Simulation summary

| crystal | symmetry | system | functional | remark | result |
|---|---|---|---|---|---|
| HCOO overlayer on Ir(111) | - | surface cell area 1.03 nm² | rev-vdW-DF2 | - | work function (8.7 per nm²) 5.18 eV; mean Bader charge per adsorbate (8.7 per nm²) -0.46 e; work function (9.7 per nm²) 6.20 eV; mean Bader charge per adsorbate (9.7 per nm²) -0.45 e |
| adsorbate layer of NH2 on Si-terminated C54-type TiSi2(111) | - | surface cell area 1.36 nm² | rev-vdW-DF2 | - | work function (0.7 per nm²) 4.30 eV; mean Bader charge per adsorbate (0.7 per nm²) -0.73 e |
| cobalt disilicide | Fm-3m, No. 225 | free-standing (110) nanofilm (thickness 0.75 nm), 4 layers of atoms, upper face decorated with ordered nitrogen adatoms at an areal density of 5 nm⁻² | RPBE on rescaled r2SCAN geometries | this method missed its lab check on elements' work functions | work function (mean of the top and bottom faces) 5.05 eV |
| Rh | Fm-3m | free-standing 0.44 nm diameter [110] nanowire, 3 atoms per repeat | RPBE on rescaled r2SCAN geometries | this method missed its lab check on elements' work functions; the relaxation wasn't fully converged | work function 4.21 eV |
| CH3O-covered Si-terminated TaSi2(10-12) | - | surface cell area 1.53 nm² | rev-vdW-DF2 | the surface itself rearranges | work function (9.2 per nm²) 2.72 eV; mean Bader charge per adsorbate (9.2 per nm²) -0.82 e |
| Mo | Im-3m | free-standing 0.86 nm diameter [111] nanowire, 10 atoms per repeat | DFT (r2SCAN) | this method missed its lab check on elements' work functions; magnetic here, unlike the bulk, perhaps spuriously | work function 4.01 eV |
| pseudomorphic Nb on Re(0001) | - | 2 monolayers | r2SCAN+rVV10 | - | work function 5.12 eV; shortest distance from the first layer to substrate Re 2.79 Å; Bader charge per atom of the first layer 0.32 e; magnitude of the top layer's Hirshfeld spin moment per atom 0.00 μB; top layer's d-band centre relative to the Fermi level 0.84 eV |
| N,N'-dimethylacetamidinate on CoSi(100) with mixed Co–Si termination | - | 1.17 nm² cell, Me-amd: N,N'-dimethylacetamidinate | rev-vdW-DF2 | at best metastable in rev-vdW-DF2; a forced packing, past saturation | work function (5.1 per nm²) 3.03 eV; mean Bader charge per adsorbate (5.1 per nm²) -0.63 e |
| scandium trialuminide | Pm-3m, No. 221 | isolated [110] nanowire with a diameter of 0.47 nm, made, 6-atom Al4Sc2 repeat unit | PBEsol on rescaled r2SCAN geometries | this method missed its lab check on elements' work functions | work function 3.72 eV |
| pseudomorphic Hf on TiN(111) with 1 ML O in place of the next N layer | - | 1 monolayer | r2SCAN+rVV10 | an idealized termination | work function 4.26 eV; shortest distance from the first layer to substrate O 2.00 Å; Bader charge per atom of the first layer 0.48 e; magnitude of the top layer's Hirshfeld spin moment per atom 0.91 μB; top layer's d-band centre relative to the Fermi level 1.60 eV |
| pristine (100) surface of TiN | - | full inhibitor layer of butanal (bound by butanal → C4H7O* + ½ H2), inhibitor coverage 5.6 nm⁻² (molecules), 1.78 nm² cell | r2SCAN+rVV10 | - | work function 3.60 eV |
| CH3C adlayer on the Si-terminated HfSi(210) surface (b < c < a) | - | surface cell area 1.07 nm² | rev-vdW-DF2 | - | work function (0.9 per nm²) 4.19 eV; mean Bader charge per adsorbate (0.9 per nm²) -1.48 e; work function (1.9 per nm²) 4.04 eV; mean Bader charge per adsorbate (1.9 per nm²) -1.48 e; work function (3.7 per nm²) 3.62 eV; mean Bader charge per adsorbate (3.7 per nm²) -1.50 e |
| pseudomorphic Pt/Ag(111) | - | 1 monolayer | r2SCAN+rVV10 | - | work function 5.83 eV; shortest distance from the first layer to substrate Ag 2.81 Å; Bader charge per atom of the first layer -0.17 e; magnitude of the top layer's Hirshfeld spin moment per atom 0.00 μB; top layer's d-band centre relative to the Fermi level -1.80 eV |
| one iridium atom on an unsupported, defect-free monolayer of 1H-TaS2 | - | adsorption site, 48-atom periodic sheet | rev-vdW-DF2 | - | work function (on the atom's side) 5.83 eV |
| pseudomorphic Os/Nb(110) | - | 1 monolayer | r2SCAN+rVV10 | a stack has a lower form in a 2×2 cell | work function 4.61 eV; shortest distance from the first layer to substrate Nb 2.56 Å; Bader charge per atom of the first layer -0.60 e; magnitude of the top layer's Hirshfeld spin moment per atom 0.00 μB; top layer's d-band centre relative to the Fermi level -1.45 eV |
| copper | Fm-3m, No. 225 | isolated [111] nanowire with a diameter of 1.27 nm, made, 69 atoms per unit cell | RPBE on rescaled r2SCAN geometries | this method missed its lab check on elements' work functions | work function 4.13 eV |